Calculations on a thin film exposing the (100) face of Pt₂Ag₅ (parent-cubic {310} orientation, thickness of about 9 Å, with replacement of the outermost silver by mercury) with DFT-r2SCAN yield a WF of 4.9 eV. Calculations on an O atom occupying a C lattice site (O_C) (site 1 of 2) in rhombohedral Hf₈C₄N (R3̄m) (sublattice concentration 1/8) with DFT-HSE06 (remark: doubtful: it includes the strain energy of another functional's geometry) yield a ΔE_sub of -3.0 eV. With DFT-PBEsol, we obtain for orthorhombic ordered In₀.₇₅Ga₀.₂₅As₀.₅Sb₀.₅ (Amm2) a Debye characteristic temperature from elastic data of 223.9 K. Calculations on the (101̄0) hexagonal Hf₂TiAl₃ surface (P6₃/mmc) (9.2 Å thick layer) with DFT-r2SCAN yield a calculated E_gap of 0.0 eV.